1. one silicon atom on suspended monolayer 1H-WS2 with a single top-side sulfur vacancy: r2SCAN+rVV10 (remark: r2SCAN+rVV10 missed the one such barrier measured; bonds of the sheet break open) transition-state energy for permeation relative to the free atom 0.67 eV, saddle-point energy for passage through the sheet, relative to the pristine-sheet adatom 2.00 eV
2. grain boundary diffusion of Hf along the Σ5 (310)[001] symmetric tilt grain boundary in fcc Rh: RPBE (remark: the same calculation in r2SCAN missed its lab check; may depend on the cell's width) migration energy of the Hf interstitial or interstitialcy along [1-30] 1.53 eV
3. aqueous H3PO4–H3O⁺ etching of the Si-O bond of Si(OH)2-O in the ring cluster Si(OH)2O(SiH2O) (model of strained SiO2), 3 additional explicit water molecules, 1 M preassociated etchant, associative pathway: ωB97M-V/C-PCM//B3LYP-D4 (remark: this method missed its lab check) Gibbs free energy of the reactant complex relative to the separated reactants at 25 °C 28.0 kJ mol⁻¹, relative Gibbs energy of TS1 (Si-O formation, 25 °C, separated reactants taken as zero) 34.5 kJ mol⁻¹, Gibbs free energy of the intermediate (adduct) relative to the separated reactants at 25 °C 10.2 kJ mol⁻¹, free energy of the second transition state (Si–O bond breaking and hydrogen transfer) with respect to the isolated reactants at 25 °C 10.1 kJ mol⁻¹, Gibbs free energy of the product complex relative to the separated reactants at 25 °C -66.2 kJ mol⁻¹
4. monoclinic HfO2 (No. 14), Lu-Lu pair (Lu_Hf–Lu_Hf), net spin moment: 0 μB for charge 0, 1 μB for charge -1, metastable defect configuration for charge -1: HSE (remark: one charge is never the lowest (negative U); one vibration describes it poorly; such values missed their lab check) effective vibrational quantum ħΩ at charge 0 along the generalized coordinate Q between charge states 0 and -1 57 meV, Huang–Rhys factor in charge state -1, starting from the geometry of charge state 0 110, effective vibrational quantum ħΩ at charge -1 along the generalized coordinate Q between charge states 0 and -1 38 meV
5. 4H-SiC (No. 186), Ga-S pair (Ga_Si–S_C), 4H polytype, charge +1, on the Si site with 4 C at 1.89 to 1.90 Å and the C site with 4 Si at 1.89 Å, atom: C with 3 Si at 1.85 to 1.86 Å and 1 Ga at 1.95 Å, 1.9 Å from the defect: r2SCAN ΔSCF (remark: such values missed their lab check) carbon 1s core-electron binding energy minus its value at the same site in the defect-free lattice -0.05 eV, C 1s core-level shift with respect to the site-averaged pristine bulk value -0.02 eV, initial-state contribution to the C 1s core-level shift relative to the same site in the perfect crystal 0.03 eV, final-state term of the C 1s CLS (referenced to the equivalent site in the defect-free bulk) -0.08 eV
6. clean hexagonal La2O3(0001), ordered monolayer of the carboxylic acid C11H5F17O2 (R-COOH → RCOO* + H*, R = 1H,1H,2H,2H-perfluorodecyl, H* on a surface anion), molecular coverage 2.49 nm⁻², 1 per periodic cell: r2SCAN+rVV10 on rev-vdW-DF2 geometries (remark: not checked against measurements; includes a rearrangement of the surface) monolayer formation energy per molecule from the uncoated substrate and the vapor (negative values favorable) -2.88 eV
7. Si (Fd-3m) with O on 0.781% of the Si sites (3.9×10²⁰ cm⁻³), periodic array of neutral dopants, at the undoped r2SCAN lattice, site symmetry mm2, no spin-orbit coupling: r²SCAN (remark: not checked against measurements; other states lie between the host-like edges) theoretical change in the gap between the host-like VBM and CBM on doping 0.045 eV
8. amorphous InGaZnO_x (In/Ga/Zn molar ratio 2/3/1), O atom (bonded to 1 In and 2 Ga; 3.19 Å from the defect) at an O vacancy holding two H (charge +2; as one H on metal and a hydroxyl; the missing O was bonded to 2 In and 2 Ga; nearest metals Ga at 1.9 Å, Ga at 2.4 Å, In at 2.5 Å, In at 3.0 Å and In at 3.4 Å): r²SCAN (remark: such values missed their lab check; a learned potential made the glass) ¹⁷O quadrupole coupling C_Q (eQV_zz/h) 5.96 MHz, electric-field-gradient (EFG) asymmetry η 0.29
9. Ge-Ge bond oxidation by ClO⁻ in water (Ge cluster model Ge(OH)3-GeH3), concerted oxidation with 3 additional explicit waters, etchant concentration 1 mol L⁻¹: LC-ωPBE-D3(BJ)/SMD//B3LYP-D4 (remark: this method missed its lab check) Gibbs free energy of the reactant complex relative to the separated reactants at 25 °C 29.4 kJ mol⁻¹, Gibbs energy of the transition state relative to the separated reactants (2 Ge-O bonds form, Ge-Ge breaks and O-Cl breaks, 25 °C) 107.9 kJ/mol, Gibbs free energy of the product complex relative to the separated reactants at 25 °C -331.5 kJ mol⁻¹
10. amorphous InGaZnO_x (In/Ga/Zn molar ratio 1/2/1), Zn atom (bonded to 5 O; 3.23 Å from the defect) at an O vacancy (charge 0; the missing O was bonded to 1 In, 1 Ga and 1 Zn; nearest metals Ga at 1.6 Å, Zn at 1.8 Å, In at 2.5 Å, Zn at 3.2 Å and Ga at 3.3 Å): r²SCAN (remark: not checked against measurements; a learned potential made the glass; with the core hole its sign may differ) initial-state Zn 1s core-level binding energy shift relative to the Zn average in the defect-free film 0.45 eV, change in the atom's initial-state Zn 1s binding energy on introducing the defect 0.09 eV
11. gaseous Ti(tBu)(OMe)3, name: (tert-butyl)trimethoxotitanium: ωB97M-V//ωB97X-D3(BJ) (remark: not checked against measurements) vertical IP 7.92 eV, adiabatic IP 7.09 eV, adiabatic electron affinity EA_ad 0.44 eV, E(neutral) − E(anion) at the anion's equilibrium geometry 1.22 eV
12. clean (0001) surface of ruthenium, band of the rock of CH2 bonded to N and Ru (mixed with the twist of CH2 bonded to N and Ru; one mode per cell) at the reacting site after the step NMe2* → MeN=CH2* + H* (earlier: NMe2 is adsorbed alone), cell area 1.0 nm²: GGA-PBEsol (remark: not checked against measurements; the product may have lower forms) infrared band strength per cell for out-of-plane polarisation 0.0 km/mol
13. TiSi2O6 with an amorphous structure, one CO molecule, lowest-energy site in one cell, centered 3.12 Å from the nearest atom of the pristine glass, shortest contact C–Ti 2.44 Å: rev-vdW-DF2 on r2SCAN+rVV10 geometries (remark: not checked against measurements; a learned potential made the glass) insertion energy (from the gas phase, negative when bound) -0.49 eV
14. splitting of the silicon model compound SiH2(SiH3)-SiH3 at the Si-Si bond by the OH⁻ anion in water, 1 M etchant, 2 more waters treated explicitly, associative channel: r2SCAN-D4/SMD//B3LYP-D4 (remark: this method missed its lab check) Gibbs free energy of the product complex relative to the separated reactants at 25 °C -69.1 kJ mol⁻¹
15. Si-terminated HfSi(210) slab with SiF2I2 adsorbed (bulk axes b < c < a): RPBE//rev-vdW-DF2 (remark: the same calculation in rev-vdW-DF2 missed its lab check; an adsorbate has partly split) adsorption energy, with more negative values meaning stronger binding -0.67 eV, formation energy relative to HF(g), SiH4(g), HI(g) and H2(g) -4.04 eV
16. InP (F-43m), cleavage through a sheet of interstitial H in the (110) plane, 2.03 H per nm² or 1 per 2 primitive cells of the plane, neutral cell, cut between atomic planes 2.09 Å apart, with In and P outermost on both sides: r²SCAN (remark: not checked against measurements) change in work of separation per H solute atom vs. the undoped crystal, without surface relaxation -0.94 eV, maximum traction under rigid separation 12.8 GPa, relative change in peak traction with respect to the pure crystal -11.4 %
17. V_O + 2 H near the a-HfO2/a-SiO2 interface, 5.5 Å deep in a-SiO2, measured from interface 1: HISS (remark: one site in one model; one charge is only metastable; the passivant doesn't stay bonded at the defect; its depth differs with its charge; the same calculation in HSE06 missed its lab check) ε(+3/+2) − E_VBM, a-HfO2 -0.41 eV
18. (0001)-oriented wurtzite Al0.67Sc0.33N between short-circuited titanium-terminated TiN(111) electrodes, 8 cation planes thick, zigzag ordering of the rarer cation, rock-salt TiN electrode strained to the film, abrupt single-domain, W substituted for all metal of the first electrode plane at the top interface, P oriented toward the top interface: PBEsol with a finer k-mesh on r2SCAN+rVV10 geometries (remark: the same calculation in HSE06 missed its lab check; the electrode is strained by up to 5.6%; an electrode reconstructed) Schottky barrier for electrons Φ_Bn (P away from the contact) 0.51 eV, conduction-band offset from the electrode Fermi level (P toward the interface) 1.18 eV, hole barrier Φ_h at the interface with negative bound polarization charge 2.36 eV, p-type Schottky barrier with polarisation pointing towards the interface 1.69 eV
19. extra H atom at an interstitial site near the amorphous La2O3/amorphous HfO2 interface, amorphous La2O3 layer, 6.3 Å away from interface 2, bonded to 1 oxygen when the charge is +1 and to 4 lanthanum when it is -1: HSE (remark: one site in one model; a metastable level; the H stays a proton, with its electrons on the stack's own atoms; this method missed its lab check; includes rebonding) vertical transition level relative to the a-La2O3 valence band maximum, q = 0 → +1 2.88 eV, lattice relaxation energy following the vertical 0 → +1 transition 1.16 eV, mass-weighted structural difference between the equilibrium geometries in charge states +1 and 0 3.7 amu^½ Å
20. the gas-phase oxidative addition MoI4 + CH4 → MoH(CH3)I4: ωB97M-V//ωB97X-D3(BJ) ratio of the Eckart tunneling-corrected to the uncorrected rate constant at 100 °C (highest TS, singlet pathway) 1.1, ratio of the Eckart tunneling-corrected to the uncorrected rate constant at 200 °C (highest TS, singlet pathway) 1, ratio of the Eckart tunneling-corrected to the uncorrected rate constant at 300 °C (highest TS, singlet pathway) 1, ratio of the Eckart tunneling-corrected to the uncorrected rate constant at 400 °C (highest TS, singlet pathway) 1
21. interfacial Zn in the Rh(111)/Al2O3(0001) coincidence interface (alpha polymorph of Al2O3, Al-terminated), 0.75 nm² of interface per solute atom, surface cell ratio 3:1, relative rotation 30°, residual Al2O3 strain -2.2% / -2.2%: RPBE (remark: the same calculation in r2SCAN missed its lab check; an idealized interface, with no sites tried inside the Al2O3; the cell's two interfaces act on each other across the thin layer) Rice-Wang change in work of separation per solute atom, solute on the Rh fracture surface (negative if embrittling) -0.27 eV
22. an adlayer of IrCp on Ir(100), 1.86 nm² cell: rev-vdW-DF2 (remark: not checked against measurements) average formation energy per adsorbate with respect to solid Ir, CH4 gas and H2 gas, 3.8 adsorbates/nm² 4.56 eV, average formation energy per adsorbate with respect to solid Ir, CH4 gas and H2 gas, 4.3 adsorbates/nm² 4.83 eV, average formation energy per adsorbate with respect to solid Ir, CH4 gas and H2 gas, 4.8 adsorbates/nm² 5.07 eV
23. gas-phase dissociative ionization e⁻ + Zr(SiMe3)(OMe)3 → Zr(OMe)3 + SiMe3⁺ + 2 e⁻: PBE0-D3(BJ)//ωB97X-D3(BJ) (remark: not checked against measurements) reaction threshold energy from thermochemistry at 0 K 8.69 eV
24. hydrogen-covered Si0.75Ge0.25 (001) surface with 2×1 periodicity, apart from the reaction site, reaction Ge2H6(g) → GeH3* + GeH3* (dissociative adsorption) at the two atoms of one dimer (bare Si and bare Si), 2.41 nm² surface cell: r2SCAN+rVV10 (remark: this method missed its lab check on barriers; a lower path may exist; a structure isn't fully relaxed; one random arrangement of the alloy; other bonds change too; the product isn't quite the equation's) activation energy of the reverse reaction 1.66 eV